Simulation summary

HI adsorbed on the clean Mo(110) surface (0.89 intact molecules per nm²) was studied in vdW-DF2 (remark: the same calculation in r2SCAN+rVV10 missed its lab check; at best metastable, as a reacted form is lower in r2SCAN+rVV10), where its E_slab+ads − E_slab − E_ads,free equals -0.42 eV. atomic F adsorbed on fluorinated α-Al2O3(0001), with 15.3 bridging F per nm² (coverage 0.73 per nm²) was studied in rev-vdW-DF2//r²SCAN+rVV10 (remark: not checked against measurements; the gap nearly closes, so it's sensitive to the cell and method; a bond of the surface opens), where its E_slab+ads − E_slab − E_ads,free equals -1.51 eV and its adsorption energy per half F2 molecule consumed, free F2 as reference equals -0.33 eV. HfBr4/hydroxylated m-HfO2(-111), OH density 2.3 nm⁻² terminal and 2.3 nm⁻² bridging (0.76 intact molecules per nm²) was studied in RPBE-D3//r²SCAN+rVV10 (remark: not checked against measurements; at best metastable, as a reacted form is lower in r2SCAN+rVV10; a bond of the surface opens), where its E_slab+ads − E_slab − E_ads,free equals -2.10 eV. Within RPBE-D3//r²SCAN+rVV10, HfI4 adsorbed on hydroxylated monoclinic ZrO2(-111), with 4.5 bridging OH per nm² (coverage 0.75 per nm², intact) (remark: not checked against measurements; a bond of the surface opens) is found to have an E_slab+ads − E_slab − E_ads,free of -2.66 eV. Within ωB97M-V//r²SCAN+rVV10, trisilylamine adsorbed on bare Si0.5Ge0.5(100), with buckled dimers (p(2×2)) (coverage 0.82 per nm², intact) (remark: the same calculation in r2SCAN+rVV10 missed its lab check; one random arrangement of the alloy; at best metastable, as a reacted form is lower in r2SCAN+rVV10) is found to have an E_slab+ads − E_slab − E_ads,free of -1.33 eV. Within RPBE//rev-vdW-DF2, AlHCl2 adsorbed on Co(0001) (remark: the same calculation in rev-vdW-DF2 missed its lab check; a bond is so stretched that an adsorbate may be little more than its pieces; some starts fell apart, so it may be short-lived) is found to have a chemisorption or physisorption energy (negative if bound) of -0.57 eV and an energy of formation from Al(s), HCl(g) and H2(g) of -2.19 eV. NH3 adsorbed on bare anatase TiO2(001) (coverage 0.78 per nm², intact) was studied in ωB97M-V//r²SCAN+rVV10 (remark: the real surface's reconstruction is left out; a bond of the surface opens), where its E_slab+ads − E_slab − E_ads,free equals -1.75 eV. Within r²SCAN+rVV10, acetylacetone (enol) adsorbed on bare rutile SnO2(110) (0.78 intact molecules per nm²) (remark: depends on the slab's thickness; at best metastable, as a reacted form is lower in r2SCAN+rVV10) is found to have an E_slab+ads − E_slab − E_ads,free of -2.22 eV. Within RPBE-D3//r²SCAN+rVV10, H2S adsorbed on α-cristobalite SiO2(101) with a mixed termination of 2.4 trimethylsiloxy and 2.4 OH nm⁻² (0.61 intact molecules per nm²) (remark: not checked against measurements; one of several forms of this termination) is found to have an E_slab+ads − E_slab − E_ads,free of -0.43 eV. Within RPA@PBEsol//r²SCAN+rVV10, RuCp2 adsorbed on TiN(111), with a full layer of O in the places of the next N, and H on one O in three (1.08 intact molecules per nm²) (remark: not checked against measurements; an idealized termination) is found to have an E_slab+ads − E_slab − E_ads,free of -0.83 eV. Within HSE06-D3//r²SCAN+rVV10, SiH3(NMe2) adsorbed on Si(100)-(2×1), with one NH2 and one H on each dimer, and every NH2 on the same side of the row (0.85 intact molecules per nm²) (remark: not checked against measurements) is found to have an E_slab+ads − E_slab − E_ads,free of -0.47 eV. AlMe3 adsorbed on GaAs(100)-(2×2), ending in As-S pairs (0.78 intact molecules per nm²) was studied in rev-vdW-DF2//r²SCAN+rVV10 (remark: not checked against measurements; counts from the monomer, though the vapour can be largely dimers; at best metastable, as a reacted form is lower in r2SCAN+rVV10), where its E_slab+ads − E_slab − E_ads,free equals -0.88 eV. Within r²SCAN+rVV10, NEt3 adsorbed on β-Si3N4(0001) with 6.0 NH2 and 6.0 NH per nm² (coverage 0.67 per nm², intact) (remark: not checked against measurements) is found to have an E_slab+ads − E_slab − E_ads,free of -0.57 eV. H2O adsorbed on AlN(0001), with NH2 on three in four of the top Al atoms and NH3 on the rest (coverage 1.00 per nm², intact) was studied in ωB97M-V//r²SCAN+rVV10 (remark: not checked against measurements; the slab has an unscreened polarization field), where its E_slab+ads − E_slab − E_ads,free equals -0.32 eV. Within HSE06-D3//r²SCAN+rVV10, AlMe3 adsorbed on GaN(0001), with H on three in four of the top Ga atoms (0.95 intact molecules per nm²) (remark: not checked against measurements; the slab has an unscreened polarization field; counts from the monomer, though the vapour can be largely dimers; a bond of the surface opens) is found to have an E_slab+ads − E_slab − E_ads,free of -1.85 eV. Within rev-vdW-DF2, adsorbed HF on Ru(0001) with preadsorbed F at 9.8 atoms/nm² (simulation cell of 1.02 nm² in the surface plane) (remark: this method missed its lab check on clean surfaces; an adsorbed state may be short-lived) is found to have a chemisorption or physisorption energy (negative if bound) of -0.73 eV. Pt(MeCp)Me3 adsorbed on bare Ge(100), with buckled dimers (p(2×2)) (0.78 intact molecules per nm²) was studied in ωB97M-V//r²SCAN+rVV10 (remark: the same calculation in r2SCAN+rVV10 missed its lab check; partly dissociated, with a bond stretched by over 18%; at best metastable, as a reacted form is lower in r2SCAN+rVV10), where its E_slab+ads − E_slab − E_ads,free equals -1.57 eV. SiF2 adsorbed on bare NiSi(010), in the setting Pnma, whose b is the shortest axis (coverage 0.89 per nm², intact) was studied in vdW-DF2 (remark: not checked against measurements; the thin slab distorts; the surface is metastable, as it has a lower form; at best metastable, as a reacted form is lower in r2SCAN+rVV10), where its E_slab+ads − E_slab − E_ads,free equals -1.58 eV. cyclo[CH(SiI3)CHCHCHCH] adsorbed on Si-terminated TiSi(210) (axes b < c < a) was studied in optB88-vdW//rev-vdW-DF2 (remark: the same calculation in rev-vdW-DF2 missed its lab check), where its chemisorption or physisorption energy (negative if bound) equals -2.25 eV and its E_f (vs. HI(g), SiH4(g), CH4(g), H2(g)) equals 1.47 eV. Pt(MeCp)Me3 adsorbed on a free sheet of graphene (0.77 intact molecules per nm²) was studied in rev-vdW-DF2//r²SCAN+rVV10 (remark: not checked against measurements), where its E_slab+ads − E_slab − E_ads,free equals -0.52 eV. H2 adsorbed on Rh(211) precovered with 2.2 (Cp) per nm² (1.78 nm² cell) was studied in rev-vdW-DF2 (remark: this method missed its lab check on clean surfaces; the layer rearranges into a higher form than its reference, and a lower one may exist; it may split as it lands), where its chemisorption or physisorption energy (negative if bound) equals -0.19 eV. Within r²SCAN+rVV10, AlMe2(OiPr) adsorbed on bare W(110) (0.88 intact molecules per nm²) (remark: this method missed its lab check; counts from the monomer, though the vapour can be largely dimers; at best metastable, as a reacted form is lower in r2SCAN+rVV10) is found to have an E_slab+ads − E_slab − E_ads,free of -2.99 eV.